formula & case & method & remark & result \\
\hline
vapor-phase exchange reaction of InF3 with SiH3N(CH3)2 yielding In(N(CH3)2)F2 and SiH3F & - & PBE0-D3(BJ) on a saddle from the learned potential OrbMol-v2 & not checked against measurements; DFT didn't confirm this saddle & singlet transition-state energy without ZPE relative to the free reactants -93.9 kJ/mol \\
the gas-phase oxidative addition RhCl3 + HI → RhHCl3I & - & PBE0-D3(BJ) on a saddle from the learned potential OrbMol-v2 & not checked against measurements; DFT didn't confirm this saddle; a ground state's spin is unsure & transition-state electronic energy relative to the separated reactants (triplet path) -21.7 kJ/mol \\
the gas-phase oxidative addition RuCl4 + NH3 → RuH(NH2)Cl4 & - & PW6B95-D3(BJ) on a saddle from the learned potential OrbMol-v2 & not checked against measurements; DFT didn't confirm this saddle; a ground state's spin is unsure & transition-state electronic energy relative to the separated reactants (triplet path) 219.9 kJ/mol \\
the gas-phase ligand exchange Ir(C2H4)2Cp + Al(CH3)3 → Ir(C2H4)2(CH3) + Al(CH3)2Cp & - & ωB97M-V on a saddle from the learned potential OrbMol-v2 & not checked against measurements; DFT didn't confirm this saddle & zero-point-exclusive TS energy relative to the reactants at infinite separation (S = 0 path, elementary step 1 of 2) 140.6 kJ/mol \\
gas-phase formation of Ir(NH2NH)F5 and HF from IrF6 and N2H4 by protonolysis & - & ωB97M-V on a saddle from the learned potential OrbMol-v2 & not checked against measurements; DFT didn't confirm this saddle; strong spin-orbit coupling is left out & transition-state electronic energy relative to the separated reactants (doublet path, step 2 of 2) -90.0 kJ/mol \\
gas-phase ligand exchange Rh(C2H4)2(acac) + Al(CH3)3 → Rh(C2H4)2(CH3) + Al(acac)(CH3)2 & acac: acetylacetonate & ωB97M-V on a saddle from the learned potential OrbMol-v2 & not checked against measurements; DFT didn't confirm this saddle; a far lower saddle may exist & zero-point-exclusive TS energy relative to the reactants at infinite separation (S = 0 path, elementary step 1 of 2) -72.5 kJ/mol \\
the gas-phase addition RuO4 + Si2H6 → RuO2(SiH3O)2 & - & PBE0-D3(BJ) on a saddle from the learned potential OrbMol-v2 & not checked against measurements; DFT didn't confirm this saddle & singlet transition-state energy without ZPE relative to the free reactants 53.9 kJ/mol \\
homogeneous gas reaction in which RhCl(CO) oxidatively adds Si2H6 to afford Rh(SiH3)2Cl(CO) & - & PBE0-D3(BJ) on a saddle from the learned potential OrbMol-v2 & not checked against measurements; DFT didn't confirm this saddle & transition-state electronic energy relative to the separated reactants (triplet path, step 2 of 2) -43.2 kJ/mol \\
the gas-phase abstraction Ir(MeCp)(chd) + Cl → Ir(cyclo[C(CH2)CHCHCHCH])(chd) + HCl & chd: 1,3-cyclohexadiene & PBE0-D3(BJ) on a saddle from the learned potential OrbMol-v2 & not checked against measurements; DFT didn't confirm this saddle & E_elec(TS) − E_elec(separated reactants) on the doublet surface -55.4 kJ/mol \\
homogeneous gas reaction Si2H6 + Br → SiH3SiH2 + HBr (abstraction by Br) & - & r²SCAN-D4 on a saddle from the learned potential OrbMol-v2 & not checked against measurements; DFT didn't confirm this saddle & E_elec(TS) − E_elec(separated reactants) on the doublet surface -37.4 kJ/mol \\
homogeneous gas reaction in which W(CO)5 oxidatively adds N2H4 to afford W(NH2)2(CO)5 & - & PW6B95-D3(BJ) on a saddle from the learned potential OrbMol-v2 & not checked against measurements; DFT didn't confirm this saddle & singlet transition-state energy without ZPE relative to the free reactants 140.8 kJ/mol \\
gas-phase reaction SiCl(CH3)3 + Si(OCH3)(OSiH3)3 → Si(CH3)3(OSi(OSiH3)3) + CH3Cl & second reactant: a molecular model of a methoxy group; surface modeled: silica & PBE0-D3(BJ) on a saddle from the learned potential OrbMol-v2 & not checked against measurements; DFT didn't confirm this saddle & zero-point-exclusive TS energy relative to the reactants at infinite separation (S = 0 path, elementary step 1 of 2) 117.2 kJ/mol \\
the gas-phase oxidative addition CuCl + CH3OH → CuH(CH3O)Cl & - & ωB97M-V on a saddle from the learned potential OrbMol-v2 & not checked against measurements; DFT didn't confirm this saddle & singlet transition-state energy without ZPE relative to the free reactants 132.8 kJ/mol \\
bimolecular gas-phase exchange IrF6 + SiH2Cl2 → IrClF5 + SiH2ClF & - & PW6B95-D3(BJ) on a saddle from the learned potential OrbMol-v2 & not checked against measurements; DFT didn't confirm this saddle; strong spin-orbit coupling is left out & transition-state electronic energy relative to the separated reactants (quartet path, step 1 of 2) 101.4 kJ/mol \\
vapor-phase conversion of SiHCl3 and OH into SiCl3 and H2O by an abstraction mechanism & - & PBE0-D3(BJ) on a saddle from the learned potential OrbMol-v2 & not checked against measurements; DFT didn't confirm this saddle & E_elec(TS) − E_elec(separated reactants) on the doublet surface -10.1 kJ/mol \\
reaction NbBr5(g) + Si2H6(g) → Nb(SiH3)Br4(g) + SiH3Br(g) & - & ωB97M-V on a saddle from the learned potential OrbMol-v2 & not checked against measurements; DFT didn't confirm this saddle & singlet transition-state energy without ZPE relative to the free reactants 113.7 kJ/mol \\
ZrCl4 + SiF2 → Zr(SiClF2)Cl3 (insertion, gas phase) & - & r²SCAN-D4 on a saddle from the learned potential OrbMol-v2 & not checked against measurements; DFT didn't confirm this saddle & zero-point-exclusive TS energy relative to the reactants at infinite separation (S = 0 path, elementary step 2 of 2) -49.0 kJ/mol \\
the gas-phase abstraction Al(CH3)3 + Cl → Al(CH2)(CH3)2 + HCl & - & ωB97M-V on a saddle from the learned potential OrbMol-v2 & not checked against measurements; DFT didn't confirm this saddle & E_elec(TS) − E_elec(separated reactants) on the doublet surface -30.1 kJ/mol \\
gas-phase protolysis MoH2Cp2 + N2H4 → MoH(NH2NH)Cp2 + H2 & - & PW6B95-D3(BJ) on a saddle from the learned potential OrbMol-v2 & not checked against measurements; DFT didn't confirm this saddle & zero-point-exclusive TS energy relative to the reactants at infinite separation (S = 0 path, elementary step 2 of 2) 220.0 kJ/mol \\
bimolecular gas-phase exchange IrF6 + Zn(C2H5)2 → Ir(C2H5)F5 + Zn(C2H5)F & - & ωB97M-V on a saddle from the learned potential OrbMol-v2 & not checked against measurements; DFT didn't confirm this saddle; strong spin-orbit coupling is left out & transition-state electronic energy relative to the separated reactants (quartet path, step 1 of 2) -183.1 kJ/mol \\
the gas-phase ligand exchange RhCl3 + Si2H6 → RhHCl2 + SiH3SiH2Cl & - & r²SCAN-D4 on a saddle from the learned potential OrbMol-v2 & not checked against measurements; DFT didn't confirm this saddle; a ground state's spin is unsure & singlet transition-state energy without ZPE relative to the free reactants -154.3 kJ/mol \\
gas-phase oxidative addition CuCp + H2 → CuH2Cp & - & PBE0-D3(BJ) on a saddle from the learned potential OrbMol-v2 & not checked against measurements; DFT didn't confirm this saddle & transition-state electronic energy relative to the separated reactants (triplet path) 246.0 kJ/mol \\
the gas-phase ligand exchange IrCp(CO)2 + AlH3 → IrH(CO)2 + AlH2Cp & - & PBE0-D3(BJ) on a saddle from the learned potential OrbMol-v2 & not checked against measurements; DFT didn't confirm this saddle & zero-point-exclusive TS energy relative to the reactants at infinite separation (S = 0 path, elementary step 2 of 2) -60.0 kJ/mol \\
the gas-phase ligand exchange SiH(N(CH3)2)3 + Al(CH3)3 → Si(CH3)(N(CH3)2)3 + AlH(CH3)2 & - & ωB97M-V on a saddle from the learned potential OrbMol-v2 & not checked against measurements; DFT didn't confirm this saddle & singlet transition-state energy without ZPE relative to the free reactants 40.7 kJ/mol \\
gas-phase ligand exchange Rh(acac)(cod) + Al(CH3)3 → Rh(CH3)(cod) + Al(acac)(CH3)2 & acac: acetylacetonate, cod: 1,5-cyclooctadiene & ωB97M-V on a saddle from the learned potential OrbMol-v2 & not checked against measurements; DFT didn't confirm this saddle & zero-point-exclusive TS energy relative to the reactants at infinite separation (S = 0 path, elementary step 1 of 2) -70.0 kJ/mol \\
the gas-phase insertion TiBr4 + SiF2 → Ti(SiBrF2)Br3 & - & PW6B95-D3(BJ) on a saddle from the learned potential OrbMol-v2 & not checked against measurements; DFT didn't confirm this saddle & zero-point-exclusive TS energy relative to the reactants at infinite separation (S = 0 path, elementary step 1 of 2) -14.2 kJ/mol; zero-point-exclusive TS energy relative to the reactants at infinite separation (S = 0 path, elementary step 2 of 2) -50.2 kJ/mol \\